ScSbO4 [I-4, no. 82] by revPBE+D3(BJ)-ATM => electron effective mass 1.28 m_e
SnGeSTe [R3m] by DFT (r2SCAN) => electron effective mass 0.23 m_e
ordered Cd0.25Zn0.75Te [Cm, no. 8], -2.25% biaxial strain in the (001) plane by WC => electron effective mass 0.08 m_e
HfTiO4 [Pmmm], -0.75% uniaxial strain along [010] by rSCAN (remark: doubtful) => electron effective mass 0.94 m_e
GeHfO4 [P2_1, no. 4] by DFT (r2SCAN) => electron effective mass 0.71 m_e
Al2InN3 [P-3m1], +2% biaxial strain in the (0001) plane, other dimensions held by DFT-PBE (remark: doubtful) => electron effective mass 0.34 m_e
ordered Mo0.5W0.5O3 [P4mm, no. 99] by LAK (remark: doubtful) => electron effective mass 0.29 m_e
Tl4V2O7 [P-3m1], +1% uniaxial strain along [1-100] by DFT (r2SCAN) (remark: doubtful) => electron effective mass 1.39 m_e
2H-tungsten diselenide [P6_3/mmc, no. 194], -3% biaxial strain in the (0001) plane by rVV10 => electron effective mass 0.42 m_e
wurtzite magnesium telluride, +2% uniaxial strain along [1-100] by DFT (LDA) => electron effective mass 0.16 m_e
Sr2HfPbO6 [Fm-3m, no. 225] by DFT-PBE => electron effective mass 0.31 m_e
ordered GeSe0.5Te0.5 [Pmn2_1, no. 31] by DFT (LDA) => electron effective mass 0.32 m_e